When ordered TiS0.5Se1.5 (#12) (using the Hf2SSe3 cell parameters) is calculated with rVV10, the computed band gap is 0.00 eV.

We ran DFT (LDA) on WVSiGe (#25) (using the WTiSiGe cell parameters) and found that its computed band gap is 0.00 eV.

We ran SCAN+rVV10 on MnAl (manganese aluminum) (#221) (-1% (111) biaxial strain) and found that its computed band gap is 0.00 eV.

When AuAlS2 (#84) is calculated with evGW@r2SCAN, the computed band gap is 4.66 eV.

When Cd4Bi6O13 (#38) (using the Ca4Bi6O13 cell parameters) is calculated with DFT-HSE06, the computed band gap is 2.93 eV.

When SnZr3STe7 (#156) is calculated with DFT-HSE06, the computed band gap is 0.00 eV.

We ran DFT (LDA) on SrZn2Bi2 (#164) and found that its computed band gap is 0.00 eV.

We ran WC on CdZn5S4Se2 (P3m1) (+3.38% shear strain between [11-20] and [1-100]) and found that its computed band gap is 0.76 eV.